{"formula": "RuPtGa2", "sg": "P4/mmm", "xc": "r2SCAN", "Ru-site Vzz [×10²¹ V/m²]": 1.77, "ηQ(Ru)": 0.00, "abs(CQ) for Ru [MHz]": 19.7, "highest ν_NQR(Ru) [MHz]": 5.91, "Ga-site Vzz [×10²¹ V/m²]": 1.87, "ηQ(Ga)": 0.00}
{"formula": "Sr6PdSb2", "sg": "P-62m", "xc": "r2SCAN+rVV10", "Pd-site Vzz [×10²¹ V/m²]": 7.51, "ηQ(Pd)": 0.00, "abs(CQ) for Pd [MHz]": 120, "highest ν_NQR(Pd) [MHz]": 35.9, "Sb-site Vzz [×10²¹ V/m²]": 0.07, "ηQ(Sb)": 0.00}
{"formula": "ordered Sr0.5Ca0.5Hf0.5Ti0.5O3", "sg": "F-43m", "xc": "r2SCAN", "Sr-site Vzz [×10²¹ V/m²]": 0.00, "Ca-site Vzz [×10²¹ V/m²]": 0.00, "Hf-site Vzz [×10²¹ V/m²]": 0.00, "Ti-site Vzz [×10²¹ V/m²]": 0.00, "O-site Vzz [×10²¹ V/m²]": 0.83, "ηQ(O)": 0.03}
{"formula": "BaSr3As3", "sg": "P213", "xc": "r2SCAN+rVV10", "Ba-site Vzz [×10²¹ V/m²]": -7.18, "ηQ(Ba)": 0.00, "abs(CQ) for Ba [MHz]": 41.0, "highest ν_NQR(Ba) [MHz]": 20.5, "As-site Vzz [×10²¹ V/m²]": 3.43, "ηQ(As)": 0.49}
{"formula": "Y8RuGa2", "sg": "C2/m", "xc": "r2SCAN", "Ru-site Vzz [×10²¹ V/m²]": -0.96, "ηQ(Ru)": 0.50, "abs(CQ) for Ru [MHz]": 10.6, "highest ν_NQR(Ru) [MHz]": 3.06, "Ga-site Vzz [×10²¹ V/m²]": 3.32, "ηQ(Ga)": 0.39}
{"formula": "FeRuO4", "sg": "P21/c", "xc": "r2SCAN+U", "Fe-site Vzz [×10²¹ V/m²]": 2.72, "ηQ(Fe)": 0.93, "Ru-site Vzz [×10²¹ V/m²]": -5.68, "ηQ(Ru)": 0.58, "abs(CQ) for Ru [MHz]": 63.2, "highest ν_NQR(Ru) [MHz]": 17.9}
{"formula": "Cs2Pm2US6", "sg": "C2/m", "xc": "r2SCAN+rVV10", "Cs-site Vzz [×10²¹ V/m²]": -12.0, "ηQ(Cs)": 0.11, "abs(CQ) for Cs [MHz]": 0.999, "highest ν_NQR(Cs) [MHz]": 0.214}
{"formula": "Ti5AlSb2", "sg": "I4/mcm", "xc": "r2SCAN", "Al-site Vzz [×10²¹ V/m²]": 0.54, "ηQ(Al)": 0.00, "abs(CQ) for Al [MHz]": 1.93, "highest ν_NQR(Al) [MHz]": 0.579, "Sb-site Vzz [×10²¹ V/m²]": 12.3, "ηQ(Sb)": 0.84}
{"formula": "Co2Al3", "sg": "I4/mmm", "xc": "r2SCAN", "Co-site Vzz [×10²¹ V/m²]": -1.92, "ηQ(Co)": 0.00, "abs(CQ) for Co [MHz]": 19.5, "highest ν_NQR(Co) [MHz]": 4.17}
{"formula": "Mn(OH)Br", "sg": "P63mc", "xc": "r2SCAN+U+rVV10", "Mn-site Vzz [×10²¹ V/m²]": 4.10, "ηQ(Mn)": 0.00, "abs(CQ) for Mn [MHz]": 32.7, "highest ν_NQR(Mn) [MHz]": 9.82, "O-site Vzz [×10²¹ V/m²]": 9.62, "ηQ(O)": 0.00}
{"formula": "Ba2MnPt4Ga3", "sg": "P-4m2", "xc": "r2SCAN", "Ba-site Vzz [×10²¹ V/m²]": 1.70, "ηQ(Ba)": 0.63, "abs(CQ) for Ba [MHz]": 9.67, "highest ν_NQR(Ba) [MHz]": 5.14, "Mn-site Vzz [×10²¹ V/m²]": 2.99, "ηQ(Mn)": 0.00}
{"formula": "YMnFeP2", "sg": "I-4m2", "xc": "r2SCAN", "Fe-site Vzz [×10²¹ V/m²]": 1.63, "ηQ(Fe)": 0.99, "P-site Vzz [×10²¹ V/m²]": 5.56, "ηQ(P)": 0.41}
{"formula": "CrNbO4", "sg": "I-4m2", "xc": "r2SCAN+U", "Cr-site Vzz [×10²¹ V/m²]": 1.17, "ηQ(Cr)": 0.00, "abs(CQ) for Cr [MHz]": 4.25, "highest ν_NQR(Cr) [MHz]": 2.13, "Nb-site Vzz [×10²¹ V/m²]": -8.22, "ηQ(Nb)": 0.00}
{"formula": "CaAlSn", "sg": "Pnma", "xc": "r2SCAN", "Ca-site Vzz [×10²¹ V/m²]": 0.37, "ηQ(Ca)": 0.12, "abs(CQ) for Ca [MHz]": 0.361, "highest ν_NQR(Ca) [MHz]": 0.077, "Al-site Vzz [×10²¹ V/m²]": 0.90, "ηQ(Al)": 0.30}
{"formula": "Ni2Pt6Ga", "sg": "P42/mnm", "xc": "r2SCAN", "Ni-site Vzz [×10²¹ V/m²]": 4.38, "ηQ(Ni)": 0.62, "abs(CQ) for Ni [MHz]": 17.1, "highest ν_NQR(Ni) [MHz]": 9.10, "Ga-site Vzz [×10²¹ V/m²]": -2.98, "ηQ(Ga)": 0.83}
{"formula": "RbSrMnCl5", "sg": "C2/c", "xc": "r2SCAN+U+rVV10", "Rb-site Vzz [×10²¹ V/m²]": 4.62, "ηQ(Rb)": 0.30, "abs(CQ) for Rb [MHz]": 14.9, "highest ν_NQR(Rb) [MHz]": 7.57, "Sr-site Vzz [×10²¹ V/m²]": -6.48, "ηQ(Sr)": 0.08}
{"formula": "Y2Mg3Cu", "sg": "R-3m", "xc": "r2SCAN", "Y-site Vzz [×10²¹ V/m²]": -1.18, "ηQ(Y)": 0.00, "Mg-site Vzz [×10²¹ V/m²]": 0.72, "ηQ(Mg)": 0.17, "abs(CQ) for Mg [MHz]": 3.47, "highest ν_NQR(Mg) [MHz]": 1.04}
{"formula": "Ba2Pd2Ga3", "sg": "C2/m", "xc": "r2SCAN", "Ba-site Vzz [×10²¹ V/m²]": -20.2, "ηQ(Ba)": 0.51, "abs(CQ) for Ba [MHz]": 115, "highest ν_NQR(Ba) [MHz]": 60.0, "Pd-site Vzz [×10²¹ V/m²]": 8.99, "ηQ(Pd)": 0.59}
{"formula": "Rb2UCl5", "sg": "Pnma", "xc": "r2SCAN+U", "Rb-site Vzz [×10²¹ V/m²]": 1.92, "ηQ(Rb)": 0.96, "abs(CQ) for Rb [MHz]": 6.19, "highest ν_NQR(Rb) [MHz]": 3.54}
{"formula": "BiSb3S6", "sg": "P21/m", "xc": "r2SCAN+rVV10", "Bi-site Vzz [×10²¹ V/m²]": 5.86, "ηQ(Bi)": 0.09, "abs(CQ) for Bi [MHz]": 59.8, "highest ν_NQR(Bi) [MHz]": 9.97}
{"formula": "C11H13BrO3", "sg": "C2", "xc": "r2SCAN+rVV10", "Br-site Vzz [×10²¹ V/m²]": 72.8, "ηQ(Br)": 0.09, "abs(CQ) for Br [MHz]": 543, "highest ν_NQR(Br) [MHz]": 272}
{"formula": "ScTiCu4ZnGa", "sg": "P4/mmm", "xc": "r2SCAN", "Sc-site Vzz [×10²¹ V/m²]": -0.92, "ηQ(Sc)": 0.00, "abs(CQ) for Sc [MHz]": 4.89, "highest ν_NQR(Sc) [MHz]": 1.05, "Ti-site Vzz [×10²¹ V/m²]": 1.17, "ηQ(Ti)": 0.00}
{"formula": "Ca2Y3Mg2", "sg": "Cmmm", "xc": "r2SCAN", "Ca-site Vzz [×10²¹ V/m²]": 0.68, "ηQ(Ca)": 0.19, "abs(CQ) for Ca [MHz]": 0.668, "highest ν_NQR(Ca) [MHz]": 0.143, "Mg-site Vzz [×10²¹ V/m²]": 0.20, "ηQ(Mg)": 0.42}
{"formula": "KInBr4", "sg": "Pnna", "xc": "r2SCAN+rVV10", "K-site Vzz [×10²¹ V/m²]": -0.28, "ηQ(K)": 0.75, "abs(CQ) for K [MHz]": 0.411, "highest ν_NQR(K) [MHz]": 0.224, "In-site Vzz [×10²¹ V/m²]": -3.60, "ηQ(In)": 0.39}
{"formula": "PtCu2Zn", "sg": "I-4m2", "xc": "r2SCAN", "Zn-site Vzz [×10²¹ V/m²]": -1.90, "ηQ(Zn)": 0.00, "abs(CQ) for Zn [MHz]": 5.61, "highest ν_NQR(Zn) [MHz]": 1.68}
{"formula": "Mg2NiRh", "sg": "P4/mmm", "xc": "r2SCAN", "Mg-site Vzz [×10²¹ V/m²]": 0.67, "ηQ(Mg)": 0.68, "abs(CQ) for Mg [MHz]": 3.24, "highest ν_NQR(Mg) [MHz]": 0.903, "Ni-site Vzz [×10²¹ V/m²]": 0.99, "ηQ(Ni)": 0.00}
{"formula": "C7H16F3NO3S", "sg": "P-1", "xc": "r2SCAN+rVV10", "N-site Vzz [×10²¹ V/m²]": 1.95, "ηQ(N)": 0.83, "abs(CQ) for N [MHz]": 0.965, "highest ν_NQR(N) [MHz]": 0.923, "S-site Vzz [×10²¹ V/m²]": 2.55, "ηQ(S)": 0.53}
{"formula": "K2TlRhF6", "sg": "Fm-3m", "xc": "r2SCAN", "K-site Vzz [×10²¹ V/m²]": 0.00, "Tl-site Vzz [×10²¹ V/m²]": 0.00, "Rh-site Vzz [×10²¹ V/m²]": 0.00, "F-site Vzz [×10²¹ V/m²]": 13.5, "ηQ(F)": 0.00}
{"formula": "Cu8Ga", "sg": "I4/mmm", "xc": "r2SCAN", "Ga-site Vzz [×10²¹ V/m²]": 0.48, "ηQ(Ga)": 0.00, "abs(CQ) for Ga [MHz]": 1.96, "highest ν_NQR(Ga) [MHz]": 0.982}
{"formula": "RbUSe2F", "sg": "P21/m", "xc": "r2SCAN+rVV10", "Rb-site Vzz [×10²¹ V/m²]": 1.53, "ηQ(Rb)": 0.36, "abs(CQ) for Rb [MHz]": 4.95, "highest ν_NQR(Rb) [MHz]": 2.53, "F-site Vzz [×10²¹ V/m²]": 2.04, "ηQ(F)": 0.33}
{"formula": "GdFe4P12", "sg": "Im-3", "xc": "r2SCAN", "Gd-site Vzz [×10²¹ V/m²]": 0.00, "Fe-site Vzz [×10²¹ V/m²]": 3.51, "ηQ(Fe)": 0.00, "P-site Vzz [×10²¹ V/m²]": -5.52, "ηQ(P)": 0.66}
{"formula": "C4H8Br4Si", "sg": "P-421c", "xc": "r2SCAN+rVV10", "Si-site Vzz [×10²¹ V/m²]": 0.42, "ηQ(Si)": 0.00, "C-site Vzz [×10²¹ V/m²]": 5.26, "ηQ(C)": 0.19, "Br-site Vzz [×10²¹ V/m²]": 74.2, "ηQ(Br)": 0.02}